Simulation summary

elementary step CH2CHCH* + O* → CHCHCH* + OH* on Ir(100)
functional: harmonic transition-state theory on optB88-vdW//rev-vdW-DF2
remark: the same calculation in rev-vdW-DF2 missed its lab check on barriers
log10 of the forward rate constant in s⁻¹ (200 °C, per site at unit coverages): 2.9
log10 of the forward rate constant in s⁻¹ (300 °C, per site at unit coverages): 4.7
log10 of the forward rate constant in s⁻¹ (400 °C, per site at unit coverages): 6.0
log10 of the backward rate constant in s⁻¹ (300 °C, per site at unit coverages): -0.1

the reaction AlH3(N(CH3)3)* → AlH3* + N(CH3)3* on Rh(111) precovered with 1.9 acac per nm², 1.57 nm² cell, acac: acetylacetonate
functional: harmonic transition-state theory on RPBE//rev-vdW-DF2
remark: it may split as it lands; the barrier may be too high, as the path starts above the reactants' lowest state; only an estimate, as no saddle converged; may be too fast, as any rise to the separated fragments isn't counted
log10 of the forward rate constant in s⁻¹ (200 °C): -12.2
log10 of the forward rate constant in s⁻¹ (300 °C): -7.8
log10 of the forward rate constant in s⁻¹ (400 °C): -4.7

HCOOH(ads) → HCOO(ads) + H(ads) on acetylacetonate-covered Ru(0001) (2.5 ligands/nm²), 1.59 nm² cell, acac: acetylacetonate
functional: harmonic transition-state theory on optB88-vdW//rev-vdW-DF2
remark: the same calculation in rev-vdW-DF2 missed its lab check on clean surfaces' barriers
log10 of the forward rate constant in s⁻¹ (200 °C): 12.3
log10 of the forward rate constant in s⁻¹ (300 °C): 12.7
log10 of the forward rate constant in s⁻¹ (400 °C): 12.9
log10 of the backward rate constant in s⁻¹ (300 °C, per site at unit coverages): -0.6